Computed values

According to DFT-PBEsol, antipolar orthorhombic ZrO2 (space group Pbca) with substitutional silicon at 6.25% of cation sites and charge-uncompensated vacancies at 3.12% of O sites (zero stress, one Zr30Si2O62 special quasirandom structure (SQS)) (remark: not checked against measurements) has a smallest of the three pseudocubic lattice parameters of 5.002 angstrom, a middle pseudocubic lattice parameter of 5.075 angstrom and a longest pseudocubic lattice parameter of 5.222 angstrom.
At the r2SCAN+rVV10 level, wurtzite-structure ZnO with an overall cation-site Mg fraction of 25% and the dopants placed only in every other basal plane (Zn36Mg12O48 supercell, zero stress) (remark: not checked against measurements) shows an a-axis lattice constant of 3.237 angstrom and a c-axis lattice constant of 5.163 angstrom.
At the ωB97M-V//r2SCAN+rVV10 level, the reaction O-SiH2(NEt2)* → O-SiH2(NHEt)* + CH2=CH2 (alkene elimination; following O-H* + SiH2(NEt2)2 → O-SiH2(NEt2)* + HNEt2; the grafted Si is bonded to one O of the surface) on α-cristobalite SiO2(101) with 4.9 single Si-OH groups per nm² (cell cross-section 1.63 nm² parallel to the surface) (remark: not checked against measurements) shows an energy barrier of 2.30 eV and a reverse reaction barrier relative to the adsorbed product state of 1.51 eV.
At the optB88-vdW//r2SCAN+rVV10 level, a full inhibitor layer of benzenethiol (bound by PhSH + OH* → C6H5S* + H2O) on amorphous Al2O3 surface with an OH density of 7.2 nm⁻² (in-plane cell area 1.11 nm², areal density of 2.7 molecules/nm²) (remark: r2SCAN+rVV10 missed its lab check on layers' densities and losses; one patch of a glass that a learned potential made; the full layer is unfavourable at 200 °C and 100 Pa; the slab has a lower form) shows a mean ΔE_rxn per molecule of -0.08 eV and a reaction energy for returning the most weakly bound molecule to the layer of 0.19 eV.